Q: What does r²SCAN give for Cu₃Pt₃Ru₄Ir₂O₂₄ in P2?
A: The bulk elastic modulus is 214 GPa.

Q: What does r²SCAN give for NiGaSb in R3̄m?
A: The formation energy per atom is -0.19 eV per atom.

Task: estimate the r²SCAN result for Cs₃Zn₃BiP₂ (201) in Cmcm.
Answer: γ_surf 0.30 J/m²

Q: What does r²SCAN+rVV10 give for VMnSn₂Sb₂ in F222?
A: The G is 48 GPa and the elastic modulus is 118 GPa.

Task: estimate the GGA-PBEsol result for Nb₃RuPtB₄ (001) in Pmmn.
Answer: electron work function 5.34 eV

Task: estimate the r²SCAN result for Heusler TbCu₂In (remark: 4f levels left out).
Answer: theoretical VBM–CBM gap 0.00 eV

Q: What does r²SCAN give for GdNi₄Al (100) in Cmmm?
A: The electron work function is 3.86 eV.

Q: What does r²SCAN give for MgMnW₃N₅ in Cm?
A: The formation energy per atom is -0.71 eV per atom.

Q: What does r²SCAN give for TiTa6Fe6 in R-3m?
A: The G is 98 GPa and the elastic modulus is 252 GPa.

Task: estimate the HSE result for AlTaWO₆ in Cmmm.
Answer: theoretical smallest direct gap 0.78 eV and theoretical E_gap with SO coupling 0.69 eV

Q: What does r²SCAN give for La4Cu2WO8Se2 in Ccce?
A: The G is 39 GPa and the elastic modulus is 102 GPa.

Task: estimate the r²SCAN result for Zn₂Be₂SeS₃ in Pmn2₁.
Answer: formation energy per atom -1.01 eV per atom

Task: estimate the r²SCAN result for Er6Cu2Al in Immm.
Answer: G 30 GPa and elastic modulus 76 GPa

Task: estimate the r²SCAN result for ThCoGe₂ in Immm.
Answer: ρ 9.77 g/cm³, energy above the lowest-energy combination of other phases 54 meV/atom, cohesive energy 5.19 eV per atom and DOS(E_F) 0.42 per eV per atom

Task: estimate the r²SCAN+rVV10 result for BiPtTe in P213.
Answer: bulk elastic modulus 100 GPa

Q: What does r²SCAN give for molybdenum diboride (202̄1) in P6₃/mmc?
A: The γ_surf is 2.79 J/m².

Q: What does SCAN give for molybdic oxide in I23?
A: The ρ is 4.50 g/cm³.
When MoO3 (orthorhombic, Pnma) is measured, the density is 4.692 g/cm³.

Q: What does r²SCAN give for MgIr5PtZnGa4 in Imm2?
A: The magnetization M is 0.00 Bohr magnetons per atom.

Task: estimate the RPBE result for the (001) surface of Mn2Co5Ir13 in P4/mmm.
Answer: ΔE_O (RPBE) -0.15 eV, ΔE_N (RPBE) -0.55 eV and RPBE adsorption energy difference E_ads(N) − E_ads(O) -0.40 eV

Q: What does r²SCAN give for Ti₂Nb₅Ga₃Al₂₀ in Cmmm?
A: The magnetization M is 0.00 Bohr magnetons per atom.

Q: What does G0W0@r²SCAN, with the vacuum from r²SCAN give for thortveitite-type scandium disilicate (110)?
A: The EA (G0W0, most stable surface) is 1.69 eV and the ionisation energy of the most stable surface (G₀W₀) is 9.48 eV.

Task: estimate the SCAN result for Sc₂Ru₅RhAl₄ in P3̄m1.
Answer: theoretical VBM–CBM gap 0.00 eV

Q: What does r²SCAN give for rock-salt LaTe in Fm-3m?
A: The formation energy per atom is -1.84 eV per atom.
As measured, it has a formation enthalpy of -279.2 kJ/mol (298 K, Knudsen effusion mass spectrometry).

Q: What does r²SCAN give for Ti₁₂Tl₅C₈ in P6̄m2?
A: The G is 100 GPa and the elastic modulus is 244 GPa.